r2SCAN run on A-type yttria, O-site N (NO) (6-fold site), doped with 5.56% nitrogen finished: cell parameter a = 3.665 Å, c = 5.851 Å, average distance from the dopant site to its 6 nearest neighbors = 2.595 Å, change in average atomic volume = 0.517 %
PBEsol run on LuNiZnIn (F-43m, #216) finished: cell parameter a = 6.462 Å
r2SCAN run on SiGe5C6 (P31m, #157) finished: cell parameter a = 5.515 Å, c = 5.494 Å
PBEsol run on Ru2NiAl3 (Cmmm, #65), +0.75% biaxial strain in the (001) plane finished: cell parameter a = 4.130 Å, b-axis lattice constant = 12.43 Å, c = 3.003 Å
r2SCAN run on HfZrN2 (Pm, #6) finished: cell parameter a = 5.584 Å, b-axis lattice constant = 3.216 Å, c = 7.906 Å
PBEsol run on Na3AuS2 (R-3c), As substituting for S, 25% As finished: cell parameter a = 7.695 Å, c = 16.75 Å, average distance from the dopant site to its nearest neighbor = 2.363 Å, change in average atomic volume = 3.766 %
r2SCAN run on L12 Cu3Ag (Pm-3m, #221) finished: cell parameter a = 3.730 Å
PBE+D3(BJ) run on TiMoS2Se2 (P-6m2, #187), Ti-site In (InTi), sublattice concentration 1/4 finished: cell parameter a = 3.328 Å, c = 12.07 Å, average distance from the dopant site to its 6 nearest neighbors = 2.586 Å, change in average atomic volume = 2.444 %